{"compound": "Nb7C2N5", "space_group": "Immm", "system": "+2% biaxial strain in the (010) plane", "method": "r2SCAN", "longest distance from N to its first shell of neighbours [Å]": 2.329, "strain normal to the (010) plane [%]": -1.017}
{"compound": "C5H4N2O3S2", "space_group": "P-1", "system": "at 2 GPa", "method": "HSE06+D3", "longest distance from N to its first shell of neighbours [Å]": 1.023, "change in volume [%]": -9.440}
{"compound": "ordered Ta0.5Nb0.5N", "space_group": "Imm2", "method": "PBEsol", "longest distance from N to its first shell of neighbours [Å]": 2.262}
{"compound": "C6H8N2O2", "space_group": "P21/c", "system": "+1.2% biaxial strain in the (001) plane", "method": "r2SCAN+D3(BJ)", "longest distance from N to its first shell of neighbours [Å]": 1.371}